We ran SCAN+rVV10 on hexagonal Hf4GaSnN2 (P-6m2) (remark: doubtful: it includes the strain energy of another functional's geometry) and found that its heat of formation is -1.23 eV/atom.
When orthorhombic Y2ScAlN4 (Pmmm) is calculated with DFT (PBEsol), the heat of formation is -1.55 eV/atom.
When trigonal Ga4Al4TeSe7 (P3m1) is calculated with rVV10, the heat of formation is -0.60 eV/atom.
When trigonal TaSi3C4 (P3m1) is calculated with MACE-MPA-0 (machine-learned potential), the heat of formation is -0.11 eV/atom.
We ran r2SCAN meta-GGA on rhombohedral ZrSiC2 (R3m) and found that its heat of formation is -0.11 eV/atom.
We ran r²SCAN+SOC on In5NP4 (R3m) and found that its heat of formation is -0.21 eV/atom.
We ran PET-OMat-S (machine-learned potential) on SrAgZnGe2 (I-4m2) and found that its heat of formation is -0.38 eV/atom.
When A15 Mo3Ge (Pm-3n) is calculated with DFT-LDA, the heat of formation is -0.22 eV/atom. In experiments on it, the formation enthalpy is -21 kJ/mol.